Simulation summary

Formula & Symmetry & Case & Theory & Remark & Result \\
\hline
C_O + F near the interface of amorphous SiO$_{2}$ on amorphous InGaZnO$_{4}$ & - & in the amorphous InGaZnO$_{4}$, 5.4 Å away from interface 1 & DFT-r2SCAN & one site in one model; one charge is only metastable; the glass itself may hold the carrier; includes a wider rearrangement of the stack; an unsure charge correction; the same calculation in HSE06 missed its lab check & thermodynamic transition level ε(+5/+3) relative to the valence band maximum of amorphous InGaZnO$_{4}$ 1.97 eV \\
adsorbed AlH$_{2}$F on Al-terminated Ni$_{2}$Al$_{3}$(10$\bar{1}$1) & - & - & r2SCAN+rVV10//rev-vdW-DF2 & the same calculation in rev-vdW-DF2 missed its lab check & adsorption energy (negative values indicate binding) -2.52 eV; formation energy w.r.t. Al(s) + HF(g) + H$_{2}$(g) -2.85 eV \\
ZnInGaO$_{4}$ & R3m & substitutional boron impurity at the zinc site, modeled as ordered, q = +1 defects at 1E20/cm³, no phonon scattering by electrons or holes & r2SCAN + T-matrix and Boltzmann transport & this method missed its lab check on dopants that give free carriers; the defect's scattering is probably a little low; the real, disordered material conducts heat much less well & mean defect-induced phonon scattering rate at 1 THz 0.54 ns⁻¹; mean defect-induced phonon scattering rate at 1.5 THz 4.7 ns⁻¹ \\
dissociation of adsorbed AlClI$_{3}$ into AlI$_{3}$* and Cl* on Al-terminated NiAl(100) & - & - & harmonic transition-state theory on RPBE//rev-vdW-DF2 & - & log10(k$_{rev}$/s⁻¹) at 300 °C, per site at unit coverages 10.6 \\
Pd$_{2}$In & Pnma & - & DFT-HSE06 & not checked against measurements & ballistic conductance per unit area across the (001) plane 0.661 ×10¹⁵ S/m²; ballistic conductance per unit area across the (100) plane 0.435 ×10¹⁵ S/m²; ballistic conductance per unit area across the (010) plane 0.592 ×10¹⁵ S/m²; ballistic conductance per unit area across the (110) plane 0.547 ×10¹⁵ S/m²; ballistic conductance per unit area across the (101) plane 0.494 ×10¹⁵ S/m²; ballistic conductance per unit area across the (011) plane 0.648 ×10¹⁵ S/m² \\
SiH$_{3}$CH$_{3}$ on NiSi(111) (Ni/Si termination) precovered by 1,4-diisopropyl-1,4-diazabutadiene at 0.6 per nm² & - & 1.54 nm² cell, iPr-dad: 1,4-diisopropyl-1,4-diazabutadiene & rev-vdW-DF2 & an adsorbed state may be short-lived & C–H bond length in the adsorbate 1.10 Å; C–Si bond length in the adsorbate 1.88 Å; longest Si-H bond length in the adsorbate 1.51 Å \\
rhombohedral Bi$_{2}$Se$_{3}$ & R$\bar{3}$m & substitutional gold impurity at the bismuth site & DFT-HSE06 & a charge may not be stable; a further charge may be stable; this method missed its lab check & highest thermodynamically stable charge state 2 e; minimum stable charge q$_{min}$ -2 e \\
bare GaN(10$\bar{1}$0) surface & - & ordered monolayer of the sulfonic acid C18H38O3S (R-SO3H → RSO3* + H*, R = octadecyl, H* on a surface anion) & BEEF-vdW on rev-vdW-DF2 geometries & not checked against measurements; a small difference, which magnifies errors & differential reaction energy per molecule from 2.43 to 3.04 molecules/nm² (negative = favorable) -5.4 eV; differential reaction energy per molecule from 3.04 to 4.06 molecules/nm² (negative = favorable) -2.5 eV \\
interstitial O near the interface of Al2O3 on As-terminated In0.5Ga0.5As(001) & - & 0.2 Å into the In0.5Ga0.5As from interface 1, the upper As-terminated (001) face of In0.5Ga0.5As against Al2O3, bonded to 1 Al + 1 As at charge +2, bonded to 1 Al + 1 As at charge 0, Fermi level at the VBM of In0.5Ga0.5As, against O2 molecules & HISS & one site in one model; not checked against measurements & formation energy, charge state +2 -2.69 eV \\
Ag & Fm$\bar{3}$m & Ca solute & DFT-r2SCAN & this method missed its lab check on differences between solutes & activation energy for vacancy-mediated diffusion at equilibrium, referenced to the most stable site 1.22 eV \\
the reaction Rh(acac)(cod)* → Rh(CH3C(O)CHC(CH2)O)(cod)* + H* on Rh(111) precovered with 23.5 B per nm² & - & 1.57 nm² cell, acac: acetylacetonate, cod: 1,5-cyclooctadiene & harmonic transition-state theory on r2SCAN+rVV10//rev-vdW-DF2 & the same calculation in rev-vdW-DF2 missed its lab check on clean surfaces' barriers; the layer has a lower arrangement that the search missed; the surface itself rearranges; the search may have missed a lower arrangement of the layer; the slab's lower magnetic state isn't used; may be too fast, as any rise to the separated fragments isn't counted & log10 of the reaction probability per incident gas molecule at 300 °C 0.0 \\
gas-phase oxidative addition Ru(COD)(CO)$_{2}$ + CH$_{4}$ → RuH(CH$_{3}$)(COD)(CO)$_{2}$ & - & cod: 1,5-cyclooctadiene & ωB97X-D3(BJ) & - & q(Ru) (Hirshfeld, product) 0.30 e \\
amorphous oxide with a metal composition of In:Ga:Zn = 2:1:2 & - & Ga atom (bonded to 5 O at 1.83 to 2.09 Å), pristine structure from quench run 7 & HSE06 on r2SCAN geometries & such values missed their lab check; a learned potential made the glass & C_Q(⁷¹Ga) -19.4 MHz \\
V_N–Cl complex near the Al$_{2}$O$_{3}$/Al$_{0.25}$Ga$_{0.75}$N(0001) interface & - & at a depth of 1.5 Å in Al$_{0.25}$Ga$_{0.75}$N, measured from interface 1 between its Ga face (0001) and Al$_{2}$O$_{3}$ & DFT-HSE06 & one site in one model; this method missed its lab check & (+2/0) charge transition level above the VBM of Al$_{0.25}$Ga$_{0.75}$N 3.39 eV \\
Mo & Im-3m & Al-Ti pair (Al on Mo's site and Ti on Mo's site), 108-site supercell, 2.77 Å apart, on lattice sites 2.73 Å apart, sharing no host neighbours & PBEsol on rescaled r2SCAN geometries & the same calculation in r2SCAN missed its lab check on indium's pairs in Cu and Ag & binding energy of the complex (positive if association is favoured) -0.214 eV \\
rocksalt MgO & - & substitutional chromium impurity at the magnesium site, charge +1, spin 3/2, about Oh symmetry, nucleus: Mg with 6 O at 2.08 to 2.12 Å, 2.99 Å from the atom with the most spin, mean of 12 alike & r2SCAN on HSE06 geometries & - & ²⁵Mg nuclear quadrupole coupling constant -0.96 MHz; integrated spin magnetization in the atom's Voronoi volume 0.001 electrons \\
O vacancy decorated with 2 H atoms in the interfacial region of Al$_{2}$O$_{3}$ on GaN(0001) & - & a-Al$_{2}$O$_{3}$/GaN(0001) Ga-face, interface 1, 1.1 Å into the a-Al$_{2}$O$_{3}$ & HISS & one site in one model; not checked against measurements & binding energy of 2 H relative to free atoms (positive = bound), in charge state 0 before and after 5.52 eV; energy released on binding 2 free H atoms, E$_{F}$ = E$_{CBM}$ of GaN 5.52 eV \\
a-HfO$_{2}$ functionalized with OH at 6.7 groups/nm² & - & C atom (bonded to 2 H, N and C; one of 2 alike) of intact adsorbed HNEt2, 0.84 nm⁻² coverage & PBEsol ΔSCF on r2SCAN+rVV10 geometries & not checked against measurements; one small patch, and a learned potential made the glass & core-level C 1s binding-energy shift (relative to C bonded to 2 H, N and C in gaseous HNEt2) -1.00 eV \\
hexagonal La$_{2}$O$_{3}$ & - & substitutional carbon impurity at the oxygen site, overall spin moment 0 μB when the defect charge is +4, 1 μB when it is +3, metastable arrangement when it is +4 & DD-r2SCAN & one charge is never the lowest (negative U) & (4+/3+) level relative to the valence band maximum 3.08 eV; (4+/3+) level's depth below the conduction band minimum 2.96 eV \\
Pt(111): cyclo[CH$_{2}$CH$_{2}$CH$_{2}$CH$_{2}$CH$_{2}$CH$_{2}$CH$_{2}$CH$_{2}$]* → cyclo[CH$_{2}$CH$_{2}$CH$_{2}$CH$_{2}$CH$_{2}$CH$_{2}$CH$_{2}$CH]* + H* & - & - & rev-vdW-DF2 & not checked against measurements & ΔE$_{rxn}$ (species adsorbed separately) -0.06 eV \\
tetragonal rutile SnO$_{2}$ & - & substitutional indium impurity at the tin site, charge 0, spin 1/2, about Cs symmetry, nucleus: O with 2 Sn at 2.15 to 2.17 Å and 1 In at 2.29 Å, with the most spin & DFT-HSE06 & - & oxygen-17 hyperfine interaction tensor eigenvalue closest to zero 78.2 MHz; ¹⁷O A-tensor eigenvalue of intermediate magnitude 79.6 MHz; oxygen-17 hyperfine interaction tensor eigenvalue farthest from zero -313 MHz; core spin-polarisation contribution to A$_{iso}$(¹⁷O) 112 MHz \\
interstitial hydrogen in amorphous indium hafnium zinc oxide (In:Hf:Zn = 3:1:2) & - & E$_{F}$ = E$_{CBM}$, μ = ½E(H$_{2}$) & DD-PBE0 & a learned potential made the glass; not checked against measurements & standard deviation across samples of the minimum formation energy over all sites, charge +1 0.19 eV; σ(E$_{f}$) across samples (lowest-energy site, q = -1, only the hydride for q = -1) 0.19 eV \\
elementary step SiCl$_{4}$* → SiCl$_{3}$* + Cl* on CoSi$_{2}$(111) (Si termination) with PF$_{3}$ pre-adsorbed at 1.8 per nm² & - & supercell area of 1.12 nm² & r2SCAN+rVV10//rev-vdW-DF2 & the same calculation in rev-vdW-DF2 missed its lab check on clean surfaces' barriers & activation energy (E$_{a}$) relative to the adsorbed reactant state 1.36 eV; energy of the activated complex relative to the reactant in the gas phase 0.86 eV; coverage-induced shift of the transition-state energy from its clean-surface value, both relative to the gas phase 0.21 eV \\
CH$_{3}$ on Ru(0001) precovered with C10H14 (p-cymene) at 0.6 per nm² & - & 1.59 nm² cell, cymene: p-cymene & rev-vdW-DF2 & - & nearest-neighbour C_ads–Ru_surf distance 2.27 Å; C–H bond length in the adsorbate 1.12 Å \\